Calculations on the point defect $\mathrm{Ti_{Sn}}$ in rock-salt tin monotelluride (sublattice concentration 1/16) with r2SCAN0 (remark: doubtful: the run may have ended in a false, metastable or unconverged electronic or spin state) yield a calculated gap between filled and empty levels of 0.000 eV. Calculations on Y$_6$IrO$_{12}$ (R$\bar{3}$, rhombohedral) with r2SCAN50 yield a calculated gap between filled and empty levels of 5.701 eV and a largest spin moment on one atom of 1.450 μB. Calculations on a neutral P-on-Al antisite (site 1 of 2) in Ga2Al4P3Sb3 (P-4m2) (24-atom cell) with PBEsol0 yield a calculated gap between filled and empty levels of 0.000 eV. Calculations on Fe substituting for Co in FrCoF3 (P63/mmc) (1 in 6) with HISS yield a calculated gap between filled and empty levels of 3.510 eV, a net spin moment of the cell of 19 μB and a largest spin moment on one atom of 3.645 μB. With HSE, we obtain for a neutral Sb vacancy (site 1 of 3) in InAl5P3Sb3 (P3m1) (48-atom cell) (remark: doubtful: the moment doesn't fit the electron count, so bands are partly filled on this k-mesh) a calculated gap between filled and empty levels of 0.000 eV, a net spin moment of the cell of 0.500 μB and a largest spin moment on one atom of 0.060 μB. With r2SCAN+rVV10, we obtain for the neutral point defect $\mathrm{Zn_{i}}$ in Cd$_2$HgZn$_3$Se$_6$ (P3m1, trigonal) (36 atoms/cell) a calculated gap between filled and empty levels of 0.126 eV. With HSE, we obtain for the point defect $\mathrm{Ir_{Te}}$ (6-fold site) in Te$_4$O$_9$ (R$\bar{3}$, rhombohedral) (sublattice concentration 1/16) a calculated gap between filled and empty levels of 2.007 eV, a net spin moment of the cell of 3 μB and a largest spin moment on one atom of 1.308 μB. Calculations on O substituting for F (next to 1 Sc) in ScAg2CoF7 (Imma) (1 in 28) with HSE (remark: not the ground state; doubtful) yield a calculated gap between filled and empty levels of 0.077 eV. With r²SCAN, we obtain for the neutral point defect $\mathrm{Va_{N}}$ (site 3 of 5) in InGa$_3$AlN$_5$ (R3m, rhombohedral) (40 atoms/cell) a calculated gap between filled and empty levels of 0.000 eV. Calculations on HgZn2SeTe2 (P1) with GGA-PBEsol yield a calculated gap between filled and empty levels of 0.000 eV. With HSE, we obtain for the neutral point defect $\mathrm{Va_{Sr}}$ in Sr$_2$LaTaO$_6$ (P2$_1$/c, monoclinic) (40 atoms/cell) a calculated gap between filled and empty levels of 2.229 eV and a net spin moment of the cell of 0.000 μB. Calculations on the neutral point defect $\mathrm{Al_{Sb}}$ in ordered AlP$_{0.8}$Sb$_{0.2}$ (I$\bar{4}$, tetragonal) (40 atoms/cell) with r²SCAN yield a calculated gap between filled and empty levels of 0.471 eV.